Simulation summary

Q: What does r²SCAN give for the (01-12) facet of Sc2VRe3 (space group R-3m)?
A: The surface energy is 2.77 J/m2.

Task: estimate the r²SCAN result for the (112) facet of Y2Pd5Si2 (space group P4/mmm).
Answer: work function 4.21 eV